With r2SCAN with HSE06 band edges, we obtain for S_In in chalcopyrite CuInS2 [I-42d] a unpaired electrons (charge +1) of 0.00, a unpaired electrons (charge 0) of 1 and a unpaired electrons (charge -1) of 0.00. Calculations on Ag_i in C-type O3Y2 with r2SCAN with HSE06 band edges yield a unpaired electrons (charge +3) of 2, a unpaired electrons (charge +2) of 1, a unpaired electrons (charge +1) of 0.00, a unpaired electrons (charge 0) of 1 and a unpaired electrons (charge -1) of 0.00. Calculations on W_Ta in rhombohedral Li8Nb7O24Ta [R3] with r2SCAN with HSE06 band edges (remark: further charges may be stable) yield a unpaired electrons (charge +1) of 0.00, a unpaired electrons (charge 0) of 1 and a unpaired electrons (charge -1) of 2. Calculations on F_N in monoclinic Ba3F3N [P2_1/m] with r2SCAN with HSE06 band edges (remark: further charges may be stable) yield a unpaired electrons (charge +2) of 0.00 and a unpaired electrons (charge +1) of 1. Calculations on Mn on Sn's site in Sr6SnO8 [Fm-3m] with r2SCAN with HSE06 band edges (remark: further charges may be stable) yield a unpaired electrons (charge +1) of 2 and a unpaired electrons (charge 0) of 3. With r2SCAN with HSE06 band edges, we obtain for Sc_Li in tetragonal LiO2Sc [I4_1/amd] (remark: further charges may be stable) a unpaired electrons (charge +2) of 0.00 and a unpaired electrons (charge +1) of 1. With r2SCAN with HSE06 band edges, we obtain for La_i in pyrochlore Hf2La2O7 [Fd-3m] (remark: further charges may be stable) a unpaired electrons (charge +3) of 0.00, a unpaired electrons (charge +2) of 1 and a unpaired electrons (charge +1) of 2. Calculations on Va_O in dehydroxylated pyrophyllite (Al2O11Si4) [P-1] (Wyck. 1a, frac. coords. 0 0 0) with r2SCAN+rVV10 with HSE06 band edges yield a unpaired electrons (charge +2) of 0.00, a unpaired electrons (charge +1) of 1, a unpaired electrons (charge 0) of 0.00 and a unpaired electrons (charge -1) of 1.